We ran r2SCAN meta-GGA on α-thorium dicarbide (space group C2/c, #15) and found that its phonon-limited resistivity at 300 K is 10.9 μΩ cm. Experimentally, ThC2 (C2/c) has a resistivity of 30 μΩ cm (298 K, 1.07% free carbon).

We ran HSE06 hybrid DFT on monoclinic bismuth(III) oxide and found that its magnetic moment is 0.00 μB per atom.

We ran Boltzmann equation in r2SCAN+U on Mn7(PO4)6 (space group P-1) and found that its share of the lattice thermal conductivity that is tunnelling between modes at 300 K by the Boltzmann equation in r2SCAN+U is 49.00 % and its mean width of the phonons, as a share of their frequency, in r2SCAN+U at 300 K is 5.0 %.

When Ca2LaN (space group R-3m) is calculated with r2SCAN meta-GGA, the magnetic moment is 0.00 μB per atom.

We ran r2SCAN meta-GGA on CrSi (space group P213) (no spin) and found that its density is 5.62 g/cm³, its cohesive energy is 4.20 eV/atom and its states at Fermi level is 0.955 per eV per atom. As measured, CrSi (cubic, P213) has a density of 5.43 g/cm³ (theoretical density).

We ran r2SCAN meta-GGA on the (111) surface of Sc2TiIr5B2 (space group P4/mbm) and found that its surface energy is 2.52 J/m².

When indium(III) sulfide (space group R-3c, #167) is calculated with AMSET without the carriers' screening of phonons (r2SCAN's bands fitted to HSE06's, with spin-orbit coupling), the share of polar phonons in the pure crystal's scattering of electrons at 900 K is 97 %, the ratio of the best axis's peak power factor with electrons at 900 K by AMSET to the worst axis's at that doping is 1.0, the peak power factor with electrons at 900 K by AMSET along the best axis is 4.2 μW/(cm K²), the conductivity with 10¹⁹ electrons per cm³ at 900 K by AMSET is 126 S/cm and the mobility with 10¹⁹ electrons per cm³ at 900 K by AMSET is 79 cm²/(V s).

We ran r2SCAN meta-GGA on Zr8N5 (space group R-3m, #166) and found that its formation energy is -1.52 eV per atom.

When Sc3HfN4 (space group Pm-3m) is calculated with r2SCAN meta-GGA, the volume is 11.4 Å³ per atom.

When Sc3Ni4Ge4 (space group Immm, #71) is calculated with r2SCAN meta-GGA, the volume is 14.9 Å³ per atom.

We ran DFT (PBEsol) on the (10-11) surface of NiAs-type ScTe (space group P63/mmc) and found that its surface energy is 0.87 J/m².

We ran r2SCAN meta-GGA on Li2VF6 (space group P42/mnm, #136) and found that its bulk modulus is 57 GPa.